First-principles data

1. GaIn2Se3 [C2/m], Si_Ga center, on 1 of 6 sublattice sites: rVV10 substitution energy E_sub 1.36 eV
2. Al2AsIn2P3 [Fmm2], Te_As center, on 1 of 4 sublattice sites: LDA (remark: doubtful: it includes the strain energy of another functional's geometry) substitution energy E_sub 1.00 eV
3. rock-salt tin selenide [Fm-3m], Nb_Sn center, on 1 of 16 sublattice sites: PBEsol (remark: doubtful) substitution energy E_sub 1.19 eV
4. manganese mononitride (MnN) [I4/mmm], As_Mn center, on 1 of 16 sublattice sites: HSE06 substitution energy E_sub 1.97 eV
5. CrInO2 [R-3m], Tl_In center, on 1 of 7 sublattice sites: PBEsol substitution energy E_sub 0.62 eV
6. In5Pt [Fmmm], Zn_In center (site 2 of 3), on 1 of 20 sublattice sites: OFR2 (remark: doubtful: it includes the strain energy of another functional's geometry) substitution energy E_sub 0.24 eV
7. Cr3Ge [Pm-3n], Ni substituting for Cr, 1 in 24: PBEsol substitution energy E_sub 0.81 eV
8. Bi3S4Sb3Te5 [P1], Mg_Bi center (next to 3 S and 3 Te), on 1 of 6 sublattice sites: BEEF-vdW (remark: doubtful: it includes the strain energy of another functional's geometry) substitution energy E_sub -1.19 eV
9. Ge4Ni5Pd3 [Pm], Zn_Pd center (site 1 of 3), on 1 of 6 sublattice sites: PBEsol substitution energy E_sub 0.68 eV
10. Nb2MoVS8 [P-6m2], Se substituting for S (site 2 of 4), 1 in 24: r2SCAN+D3(BJ) substitution energy E_sub 0.38 eV
11. In4Al3As2Sb5 [Cm], Pb substituting for In (site 3 of 4), 1 in 12: PET-OMat-S+D3(BJ) (machine-learned potential) substitution energy E_sub 0.80 eV
12. AsTi2 [P31m], Nb_Ti center (12-fold site), on 1 of 18 sublattice sites: optB88-vdW (remark: doubtful: it includes the strain energy of another functional's geometry) substitution energy E_sub 0.84 eV
13. CaCl6CsMn [C2], Se_Cl center (site 1 of 3), on 1 of 18 sublattice sites: PBEsol substitution energy E_sub 2.24 eV
14. chalcopyrite magnesium germanium arsenide, Mo_Ge center, on 1 of 8 sublattice sites: LDA (remark: doubtful: it includes the strain energy of another functional's geometry) substitution energy E_sub 1.84 eV
15. Cu2Rb2S4Ti [P42/mcm], Hg_Cu center, on 1 of 8 sublattice sites: LDA (remark: doubtful: it includes the strain energy of another functional's geometry) substitution energy E_sub 1.70 eV
16. Ba2NiSi3 [P-62m], Ge substituting for Si (site 1 of 2), 1 in 18: PBEsol substitution energy E_sub -0.08 eV
17. silver aluminum telluride (AgAlTe2) [I-42d], Li_Al center, on 1 of 8 sublattice sites: PBEsol substitution energy E_sub 0.64 eV
18. OSiY [R-3m], As_Si center, on 1 of 14 sublattice sites: HSE06 (remark: doubtful: it includes the strain energy of another functional's geometry) substitution energy E_sub 0.46 eV
19. chalcopyrite cadmium silicon phosphide, Ge_Cd center, on 1 of 10 sublattice sites: HSE06 substitution energy E_sub 2.07 eV
20. MgAu7Al2 [Fmmm], Zn substituting for Au (11-fold site), 1 in 21: r2SCAN substitution energy E_sub 0.33 eV
21. Mg2SiO4 [Cmc21], Ca substituting for Mg (4-fold site), 1 in 12: PBEsol substitution energy E_sub -0.43 eV
22. BaGa4O7 [Pmn21], Al_Ga center (site 1 of 2), on 1 of 16 sublattice sites: HSE06 substitution energy E_sub -2.95 eV
23. Hf3Cu2Zn3 [P-62m], Fe substituting for Cu, 1 in 6: MACE-MPA-0 (machine-learned potential) (remark: doubtful: it relaxed to a cell whose proportions differ from the given one's by over 8%) substitution energy E_sub -0.82 eV
24. As2Ga3Sb [P31m], Ge_As center (site 2 of 2), on 1 of 12 sublattice sites: r2SCAN (remark: doubtful) substitution energy E_sub 1.01 eV
25. MoN3Sr [P1], As_N center (site 4 of 6), on 1 of 18 sublattice sites: PET-OMat-S (machine-learned potential) substitution energy E_sub 2.35 eV
26. 2H-TaSe2 [P63/mmc], Au substituting for Ta, 1 in 8: rMS-RPBEl (remark: doubtful: it includes the strain energy of another functional's geometry) substitution energy E_sub 2.79 eV
27. Mg5P8 [C2/m], Be_Mg center (site 3 of 3), on 1 of 20 sublattice sites: LDA (remark: doubtful: it includes the strain energy of another functional's geometry) substitution energy E_sub 1.85 eV
28. CaZn2Al2 [Cmme], Si substituting for Al (5-fold site), 1 in 12: PBEsol substitution energy E_sub -0.45 eV
29. Mg2SeTe [Cm], Ga substituting for Mg (site 4 of 4), 1 in 16: HSE06 substitution energy E_sub 2.51 eV
30. SrAg2SiTe4 [I222], Ga substituting for Si, 1 in 4: optB88-vdW (remark: doubtful: it includes the strain energy of another functional's geometry) substitution energy E_sub -0.80 eV
31. Heusler AlCu2Ti, Pt_Al center, on 1 of 8 sublattice sites: TM (remark: doubtful: it includes the strain energy of another functional's geometry) substitution energy E_sub -0.38 eV
32. B20 GeRu [P213], Cu_Ru center, on 1 of 16 sublattice sites: PBEsol substitution energy E_sub 0.61 eV